diamond cubic Si (Fd-3m), B on Si's site next to a vacancy of Si, charge 0, Cs symmetry, local vibrational mode: the 2nd highest of 2 by r2SCAN => harmonic vibrational frequency shift on substituting ¹⁰B for the defect's ¹¹B 26.6 cm-1, ²⁸Si→³⁰Si isotope shift of the harmonic frequency for one Si atom 2.03 Å from the defect's B -3.1 cm-1